Calculations on orthorhombic NaTaWSi4As2P6 (Pmma, No. 51) with HSE06 yield a theoretical Eg^dir of 1.02 eV.